[r2SCAN] Ag at the (11-23)[1-100] symmetric tilt grain boundary of hcp Ru, solute swapped for a Ru atom 1.7 Å from the plane of the boundary, one per 0.83 nm² of boundary area (remark: this method missed its lab check): segregation energy ΔE_seg from a bulk Ru substitutional site (negative if bound) = -0.44 eV